Computed values

PtPdSe3S (P21, monoclinic) was studied in rev-vdW-DF2, where its electron effective mass equals 0.42 m0.
Within vdW-DF-cx, Ga2Ge2Te5 (P-3m1, trigonal) is found to have a D(E) averaged from about 0.2 eV below to about 0.2 eV above EF of 0.359 states/eV per atom.